{"formula": "gas-phase dissociative electron attachment e⁻ + SiH2(NEt2)2 → SiH2(NEt2) + NEt2⁻", "xc": "B2GP-PLYP-D3(BJ)//ωB97X-D3(BJ)", "remark": "not checked against measurements", "reaction threshold energy from thermochemistry at 0 K [eV]": 3.27}
{"formula": "low-density amorphous InGaZnO4 (4.75 g/cm³)", "case": "O atom (neighbours Ga at 1.80 Å (which has 4 O), Zn at 1.90 Å (4 O), Zn at 2.01 Å (4 O); 1.72 Å from the defect) at an O vacancy (charge +2; the missing O was bonded to 1 In, 1 Ga and 1 Zn; nearest metals Zn at 1.7 Å, In at 2.3 Å, Ga at 2.3 Å, Ga at 3.3 Å and Zn at 3.5 Å), broadening = 1 eV, energy calibrated to expt. ZnO peak", "xc": "r2SCAN with a full core hole", "remark": "such values missed their lab check; a learned potential made the glass", "O K-edge XANES onset energy at σ = 0.25 Mb [eV]": 531.87, "absorption-weighted mean photon energy ⟨E⟩ at the O K edge from 528 to 548 eV [eV]": 538.57, "energy of the absorption maximum in the single-peaked O K-edge spectrum [eV]": 534.8}
{"formula": "amorphous In-Zn oxide (In:Zn = 1:1)", "case": "O atom (bonded to 2 In and 2 Zn; 2.99 Å from the defect) at interstitial H (charge -1; as a hydroxyl; nearest metals Zn at 2.0 Å, In at 2.4 Å, In at 2.7 Å, In at 2.7 Å and In at 3.0 Å)", "xc": "LAK on r2SCAN geometries", "remark": "such values missed their lab check; a learned potential made the glass; metals trap two of the electrons, and in HSE06 such forms are almost never as stable as charge +1", "C_Q (e²qQ/h) of ¹⁷O [MHz]": -1.90}
{"formula": "monoclinic ZrO2", "sg": "P21/c", "case": "Ge on Zr's site next to a vacancy of O, in its lowest form at each charge", "xc": "DD-r2SCAN", "remark": "not checked against measurements", "minimum eigenvalue of the elastic dipole tensor P(q = +2), electron chemical potential at the VBM (positive for a defect that expands the host) [eV]": -12.8, "intermediate principal component of the defect elastic dipole in charge state +2, Fermi energy at the valence-band maximum, positive for a defect that expands the host [eV]": -8.2, "largest elastic dipole eigenvalue at charge +2, Fermi energy at the valence-band maximum (positive if the lattice expands) [eV]": 6.0}
{"formula": "hafnium zirconate (HfZrO4)", "sg": "Pc, monoclinic", "case": "oxygen interstitial (O_i), atomically ordered alloy, global-minimum geometry for each charge state q", "xc": "DD-r2SCAN", "remark": "not checked against measurements", "Ω_rel for q = -2 with E_F at the valence-band maximum [Å^3]": 6.8, "trace of the relaxation volume tensor for q = -2, E_F at the CBM [Å^3]": 2.5, "strain derivative of the defect formation energy, dE_f/dε, for biaxial tension in the (001) plane, q = -2, E_F at the VBM [meV/%]": 10, "∂E_form/∂ε for [100] uniaxial loading with free lateral relaxation, tensile strain positive, charge -2, Fermi energy at the VBM [meV/%]": 45}
{"formula": "Cl atom adsorbed on Mo(110) at a Si precoverage of 14.3 nm⁻²", "case": "lateral cell area: 1.12 nm²", "xc": "rev-vdW-DF2", "d(Cl_ads–Si_surf), shortest [angstrom]": 2.10}
{"formula": "gas-phase dissociation HfF3(NMe2) → HfF3 + NMe2", "xc": "ωB97M-V//ωB97X-D3(BJ)", "remark": "not checked against measurements", "ΔE_diss(0 K) [eV]": 4.13}
{"formula": "aluminium nitride (AlN)", "sg": "P63mc, hexagonal", "case": "(11-20) face, B4 structure, 18.6-Å-thick slab, structure optimized in the 1×1 lateral cell, atomic layers 1.55 Å apart at the cleavage plane, top and bottom each ending in Al and N", "xc": "DFT-r2SCAN", "remark": "may be a surface state", "energy to raise an electron from the highest filled state to the vacuum level [eV]": 6.07}
{"formula": "free-standing (101) slab of nonpolar orthorhombic (Pbcn) HfO2 with 8 cation layers", "case": "top and bottom surfaces each with 3 H2O added per 41 Å², Miller indices of the 4.9 × 5.7 × 5.2 Å cell", "xc": "PBEsol on r2SCAN+rVV10 geometries", "remark": "not checked against measurements; sensitive to the arrangement of H", "abs(E_vac(top face) − E_vac(bottom face)) [eV]": 0.00}
{"formula": "the aqueous equilibrium [NbO(H2PO4)(OH)2(H2O)2] ⇌ [NbO(HPO4)(OH)2(H2O)]⁻ + H2O + H⁺", "case": "ligand, in any protonation state: phosphate", "xc": "ωB97M-V/SMD//B3LYP-D4 with no outer waters and a literature proton hydration energy", "remark": "this method missed its lab check; the method's mean absolute error on like measurements is 4.1 log units", "−log K_a at 25 °C": -1.4, "Δ_rG° at 25 °C [kJ mol⁻¹]": -8.2}
{"formula": "elementary step BH2Cl* + * → BH2* + Cl* on W(110)", "xc": "rev-vdW-DF2", "remark": "not checked against measurements", "energy change of the surface reaction, each species adsorbed on its own [eV]": -0.81}
{"formula": "amorphous Ga2O3 (a-Ga2O3)", "case": "Ga atom (bonded to 5 O; 3.40 Å from the defect) at interstitial H (charge -1; as a hydroxyl; nearest metals Ga at 2.4 Å, Ga at 2.4 Å, Ga at 2.8 Å, Ga at 3.2 Å and Ga at 3.4 Å)", "xc": "DFT-r2SCAN", "remark": "not checked against measurements; a learned potential made the glass; metals trap two of the electrons, and in HSE06 such forms are almost never as stable as charge +1; includes a lasting rearrangement of the glass; without the cell's charged background, about 0.2 eV higher per unit of positive charge; with the core hole its sign may differ", "initial-state Ga 1s core-level binding energy shift relative to the Ga average in the defect-free film [eV]": -0.06, "initial-state gallium 1s core-electron binding energy minus that of the same atom without the defect [eV]": -0.14}
{"formula": "CH3CHC(O)CHCHCHCH/Ir(111) adsorption system", "xc": "rev-vdW-DF2", "net Bader charge of the adsorbate [e]": -0.68, "Δφ on adsorption at 1.03 nm² per adsorbate [eV]": -0.99, "wavenumber of the stiffest harmonic adsorbate mode [cm^-1]": 3006}
{"formula": "non-crystalline ZrF4", "case": "reaction Zr* + F* + Al(CH3)3(g) → Zr(CH3)* + AlF(CH3)2(g) at a top Zr atom (originally bonded to 6 F), A = 1.39 nm² per surface cell", "xc": "ωB97M-V//r2SCAN+rVV10", "remark": "not checked against measurements; one site of one small amorphous model", "reaction energy of the ligand uptake step [eV]": 0.43}
{"formula": "an isolated pair of neutral Li and Pd atoms", "case": "lowest electronic state found, relative to the separate atoms", "xc": "scalar-relativistic r2SCAN", "remark": "not checked against measurements", "pair interaction energy at an interatomic distance of 0.35 Å [eV]": 818.3, "pair interaction energy at an interatomic distance of 0.4 Å [eV]": 572.7, "pair interaction energy at an interatomic distance of 0.45 Å [eV]": 409.9, "pair interaction energy at an interatomic distance of 0.5 Å [eV]": 300.0, "pair interaction energy at an interatomic distance of 0.6 Å [eV]": 170.4, "pair interaction energy at an interatomic distance of 0.7 Å [eV]": 101.9}
{"formula": "4H-carborundum", "sg": "P63mc, hexagonal", "case": "boron dopant on a carbon site neighboring a carbon monovacancy (BC–VC), 4H polytype, charge 0, spin 1/2, on the quasi-cubic site of C and the quasi-cubic site of C, about C1 symmetry, nucleus: Si with 3 C at 1.85 to 1.91 Å, with the most spin", "xc": "DFT-HSE06", "remark": "the isotropic part lacks core polarization", "smallest-magnitude principal value of the ²⁹Si hyperfine tensor [MHz]": -151, "²⁹Si principal hyperfine coupling constant (intermediate in magnitude) [MHz]": -154, "²⁹Si HF tensor principal value A_ii (largest in magnitude) [MHz]": -225}
{"formula": "a-SiO2 with free OH at 1.4 per nm²", "case": "ligand transfer O* + Hhfac → O-H* + hfac*, which hands hfac to a top Si atom (originally bonded to 4 O), A = 1.45 nm² per surface cell", "xc": "r2SCAN+rVV10", "remark": "one patch of a glass that a learned potential made; the site is in a strained three-membered ring; the surface is metastable, as it has a lower form", "zero-point vibrational energy correction to the barrier from the adsorbed state [eV]": -0.09, "ΔZPE of the transition state relative to the separated reactants [eV]": -0.07, "ΔZPE_ads (before reaction) [eV]": 0.02}
{"formula": "bare TiN(100)", "case": "reaction SiMe3Cl → SiC3H9* + Cl* (SiMe3Cl = chlorotrimethylsilane), 1.16 nm² cell, gas at 10 Pa", "xc": "transition-state theory on r2SCAN+rVV10", "remark": "this method missed its lab check on sticking probabilities; its electronic state is in doubt; with estimated vibrations", "log10 of the net rate per site in s⁻¹ at 150 °C, ignoring competing reactions": -5.0, "log10 of the net rate per site in s⁻¹ at 250 °C, ignoring competing reactions": -4.1, "log10 of the net rate per site in s⁻¹ at 350 °C, ignoring competing reactions": -3.5, "log10 of the net rate per site in s⁻¹ at 450 °C, ignoring competing reactions": -3.2}
{"formula": "thermal ALD of Rh on the Rh(111) surface from cyclopentadienylrhodium dicarbonyl and N2O", "case": "doses: 10 Pa for 2 s then 100 Pa for 10 s, with 5 s purges", "xc": "a mean-field microkinetic model on rev-vdW-DF2 (worse than guessing on published processes)", "remark": "this model missed its lab check; the model has no sink for the precursor's carbon, so any that stays limits growth; self-limited growth", "net Rh growth per cycle at 300 °C [atoms/nm²]": 7.5, "net Rh growth per cycle at 400 °C [atoms/nm²]": 4.6}
{"formula": "fluorinated bixbyite In2O3(111) with 3.4 F/nm²", "case": "reaction In* + 3 F* + 2 H2(g) → In vacancy + InH2F(g) + 2 HF(g) at a top In atom (originally bonded to 3 O and 3 F), A = 1.78 nm² per surface cell", "xc": "ωB97M-V//r2SCAN+rVV10", "remark": "r2SCAN+rVV10 missed its lab check on which materials etch", "overall reaction energy per removed atom [eV]": 7.03}
{"formula": "aqueous equilibrium [Ge(OH)5]⁻ + H3PO4 ⇌ [Ge(HPO4)(OH)3]⁻ + 2 H2O", "case": "ligand, in any protonation state: phosphate", "xc": "ωB97M-V/SMD//B3LYP-D4 with 12 explicit outer waters", "remark": "not checked against measurements, and ωB97M-V/SMD's mean absolute error on binding constants is 1.8 log units", "log_10 K (25 °C)": 4.0, "Δ_rG° at 25 °C [kJ mol⁻¹]": -22.7}
{"formula": "polar Pca2₁ ZrO2 containing Tm on 12.5% of cation sites together with compensating O-site vacancies on 3.12% of O sites", "case": "fully relaxed, single Zr28Tm4O62 SQS", "xc": "r2SCAN+rVV10", "remark": "not checked against measurements", "B_H [GPa]": 209, "G_VRH [GPa]": 87}
{"formula": "TiCl4 adsorbed on the Si-terminated (111) face of C54-type TiSi2 after preadsorption of 10.3 Cl atoms per nm²", "case": "lateral cell area: 1.36 nm²", "xc": "rev-vdW-DF2", "remark": "the surface itself rearranges; the layer rearranges into a lower form than its reference; it may split as it lands; may include a further rebuilding of the surface", "net Bader charge of the adsorbate [e]": 0.00, "adsorption-induced work function change [eV]": -0.04, "wavenumber of the stiffest harmonic adsorbate mode [cm^-1]": 491}
{"formula": "polar orthorhombic (Pca21) ZrO2 with La on 12.5% of the cation sites and compensating vacancies on 3.12% of the O sites", "case": "stress-free, one quasi-random Zr28La4O62 cell, single domain, axis 1 the long one and 3 along the polarization as counted from fluorite", "xc": "r2SCAN+rVV10", "remark": "not checked against measurements; the polar phase is strongly distorted", "e31 [C m⁻²]": -0.19, "e32 [C m⁻²]": -0.71, "e15 [C m⁻²]": 0.14, "e24 [C m⁻²]": 0.71}
{"formula": "amorphous Si3N4 with one added Pb atom", "case": "net charge 0, mean of per-cell minimum-energy sites", "xc": "r2SCAN+rVV10 on r2SCAN geometries", "remark": "not checked against measurements; a learned potential made the glass; the guest binds to a flaw of the glass in some cells", "solution energy relative to bulk Pb [eV]": 1.39, "formation energy with μ_Pb set to the energy of an isolated Pb atom [eV]": -1.71}
{"formula": "fifth intermediate in the aqueous cleavage of the Si-N bond of Si(NH2)2(OH)-NHSiH3 (a cluster model of silicon nitride) by water (helped by H3PO4)", "case": "3 further explicit waters, etchant at 1 mol/L, associative path; at this point: adduct", "xc": "ωB97M-V/SMD//B3LYP-D4", "Wiberg bond order between the central Si and the leaving N": 0.80, "intrinsic atomic orbital (IAO) charge on the Si center [e]": 1.79, "leaving N atom charge (IAO) [e]": -1.18}
{"formula": "TiO2 in the anatase structure with Ti-site substitution of 6 Sn per 8 f.u.", "case": "single stress-free SQS cell, C2/m, axes as in undistorted anatase, a ≤ b", "xc": "r2SCAN+rVV10", "remark": "this method missed its lab check", "ω_soft (E ∥ a) [cm^-1]": 259, "ω_soft (E ∥ b) [cm^-1]": 264, "ω_soft (E ∥ c) [cm^-1]": 425, "fractional soft-mode contribution to ε_ion along a": 0.23, "ratio of the soft-mode dielectric strength to the ionic permittivity along b": 0.46, "soft-mode fraction of the ionic dielectric constant along c": 0.65}
{"formula": "a-Si3N4 with 4.3 NH2/nm² and 4.3 NH/nm²", "case": "tetrakis(dimethylamido)hafnium adsorbed on a full inhibitor layer of methanesulfonic acid (bound by MeSO3H + NH2* → CH3SO3* + NH3; 3.4 per nm²), slab cell with a surface area of 1.16 nm²", "xc": "HSE06-D3(BJ)//r2SCAN+rVV10", "remark": "not checked against measurements; one patch of a glass that a learned potential made; the slab has a lower form", "ΔE_ads for the molecularly adsorbed state (negative = stable) [eV]": -0.85}
{"formula": "CF3CCHC(CF2)O(ads) → CF2CCHC(CF2)O(ads) + F(ads) on Al-terminated θ-phase CuAl2(001)", "xc": "r2SCAN+rVV10//rev-vdW-DF2", "remark": "the same calculation in rev-vdW-DF2 missed its lab check; the barrier may be far too high, as the path may not begin at the reactant's lowest pose", "intrinsic activation energy of the surface step, from the adsorbed reactant [eV]": 0.65}
{"formula": "diamond cubic Si", "sg": "Fd-3m", "case": "interstitial As, charge 0, spin 1/2, about Cs symmetry, nucleus: As with 3 Si at 2.27 to 2.71 Å, part of the defect and with the most spin", "xc": "DFT-HSE06", "quadrupole coupling constant e²qQ/h of ⁷⁵As [MHz]": 120, "asymmetry parameter η": 0.89, "local spin population from Voronoi analysis [electrons]": 0.430, "N_s↑ − N_s↓ in the atom's PAW sphere [electrons]": 0.005, "N_p↑ − N_p↓ in the atom's PAW sphere [electrons]": 0.224, "d contribution to the site's PAW-sphere spin magnetisation [electrons]": 0.002}
{"formula": "Al5W", "sg": "P6322, hexagonal", "case": "aluminum monovacancy (VAl), Wyckoff multiplicity 6, site symmetry .2.", "xc": "r2SCAN + dilute-defect thermodynamics", "remark": "this method missed its lab check on diffusion in compounds", "effective defect formation energy E_f,eff from the local Arrhenius slope of concentration at 300 °C, stoichiometric compound [eV]": 1.46, "effective formation energy at 300 °C with 0.2 at.% excess Al [eV]": 1.70, "effective formation energy at 300 °C with 0.2 at.% excess W [eV]": 1.16}
{"formula": "bare Cu(111) slab", "case": "reaction CF3COOH → O2CCF3* + H*, slab cell with a surface area of 0.88 nm²", "xc": "r2SCAN+rVV10", "remark": "this method missed its lab check on barriers", "activation energy from the adsorbed state [eV]": 0.50, "energy of the transition state with respect to the separated reactants [eV]": -0.09}